Computed values

According to HSE06, GaInLu2N5Sc (space group Imm2, no. 44) has a computed band gap of 2.23 eV.